Computed values

LDA gives Ag$_{2}$Au$_{2}$Ca$_{2}$SiGe$_{3}$ in C2 (remark: doubtful: it includes the strain energy of another functional's geometry) an energy of mixing from CaAuAgGe2 and CaAuAgSi2 in the I-4m2 structure of -1.157 meV/atom.